r2SCAN+U gives the (110) surface plane of tetragonal Fe2GeO4 (I4_1/a, No. 88) (terminated by half a layer of Fe2O4 over Ge) a mean surface energy of 1.18 J/m², an empty surface states below conduction bottom of 0.13 eV and a mean tensile surface stress averaged over directions of 0.7 N/m.
r²SCAN gives the (001) surface plane of tetragonal MgTiZn2 (P4/mmm, No. 123) (terminated by MgTi over 2 Zn and, on the other side, terminated by 2 Zn over MgTi) a mean surface energy of 1.51 J/m² and a mean tensile surface stress averaged over directions of 1.6 N/m.
r²SCAN predicts that the (111) surface plane of cubic DyCu4Au (F-43m, No. 216) (terminated by Au over Cu and, on the other side, terminated by 3 Cu over Dy) has a mean surface energy of 1.53 J/m² and a mean tensile surface stress averaged over directions of 0.8 N/m.
r²SCAN predicts that the (001) surface plane of tetragonal Ti5Si3 (I4/mcm, No. 140) (terminated by Si over 2 Ti and, on the other side, terminated by 2 Ti over TiSi2) has a mean surface energy of 2.16 J/m² and a mean tensile surface stress averaged over directions of 1.1 N/m.
r²SCAN gives the (100) surface of CrMnIr2 (P4/mmm) (ending in CrIr over MnIr and, on the other side, ending in MnIr over CrIr) a mean surface energy of 2.84 J/m² and a mean tensile surface stress averaged over directions of 1.8 N/m.
r²SCAN gives the (10-1) surface of Nb3S5 (P1) (ending in half a plane of Nb over 5 S) a mean surface energy of 0.70 J/m² and a mean tensile surface stress averaged over directions of 0.0 N/m.
r²SCAN gives the (001) surface plane of monoclinic Y3RhSi3 (C2/m, No. 12) (terminated by Y over Rh and, on the other side, terminated by Si over Y) a mean surface energy of 1.28 J/m² and a mean tensile surface stress averaged over directions of 1.7 N/m.
r²SCAN predicts that the (110) surface of Ti2C (Fd-3m) (ending in Ti (out of Ti2C) over Ti2C and Ti2C and, on the other side, ending in TiC (out of Ti2C) over Ti2C and Ti2C) has a mean surface energy of 3.03 J/m² and a mean tensile surface stress averaged over directions of 1.1 N/m.
r²SCAN gives the (101) surface plane of tetragonal Fe4Ga (I4/m, No. 87) (terminated by half a layer of Fe over Fe, Fe and Ga and, on the other side, terminated by half a layer of Fe over Fe and Ga) a mean surface energy of 2.30 J/m² and a mean tensile surface stress averaged over directions of 0.7 N/m.
r²SCAN predicts that the (101) surface plane of orthorhombic ZnMnCrS4 (Imma, No. 74) (terminated by Mn over Zn and, on the other side, terminated by Zn over 4 S) has a mean surface energy of 0.74 J/m² and a mean tensile surface stress averaged over directions of -0.4 N/m.
r²SCAN gives the (001) surface of LaNiPtGa2 (P4/nmm) (ending in half a plane of La over Ga and, on the other side, ending in half a plane of La over Pt) a mean surface energy of 1.41 J/m² and a mean tensile surface stress averaged over directions of 1.1 N/m.
r²SCAN predicts that the (10-14) surface plane of rhombohedral Sr3Sc4O9 (R3, No. 146) (terminated by O over Sr and, on the other side, terminated by Sc over 2 O, SrO, Sc, O, O, Sc, SrO, 2 O, Sc and Sr) has a mean surface energy of 1.35 J/m² and a mean tensile surface stress averaged over directions of 0.8 N/m.